clean m-HfO<sub>2</sub>(-111), reacted MoF6 (split into F5Mo (on Hf and O) and F (on Hf)), coverage 0.76 per nm² / r²SCAN on r²SCAN+rVV10 geometries (remark: other products may be lower) / shift of the vacuum level by the adsorbate (relative to the adsorbate-free surface) 0.66 eV
amorphous SiO2 with 4.1 OH per nm², intact adsorbed SiMe3(OEt), coverage 0.69 per nm² / r²SCAN on r²SCAN+rVV10 geometries (remark: one small patch, and a learned potential made the glass; the surface is metastable, as it has a lower form) / shift of the vacuum level by the adsorbate (relative to the adsorbate-free surface) -0.25 eV
am-Al<sub>2</sub>O<sub>3</sub> with a surface OH concentration of 7.2 per nm², intact adsorbed SiH(NMe2)3, coverage 0.90 per nm² / r²SCAN on r²SCAN+rVV10 geometries (remark: one small patch, and a learned potential made the glass; the surface is metastable, as it has a lower form) / shift of the vacuum level by the adsorbate (relative to the adsorbate-free surface) -1.13 eV
bare Si(100) slab with p(2×2) dimer buckling, reacted SiH3(NiPr2) (split into C6H16NSi (on Si) and H (on Si)), coverage 0.85 per nm² / r²SCAN on r²SCAN+rVV10 geometries (remark: other products may be lower) / shift of the vacuum level by the adsorbate (relative to the adsorbate-free surface) -1.28 eV
amorphous Si3N4 with 4.3 NH2 and 4.3 NH per nm², reacted 3-hexyne (inserted into a surface Si-N bond), coverage 0.86 per nm² / r²SCAN on r²SCAN+rVV10 geometries (remark: one small patch, and a learned potential made the glass; the surface is metastable, as it has a lower form; other products may be lower) / shift of the vacuum level by the adsorbate (relative to the adsorbate-free surface) 0.08 eV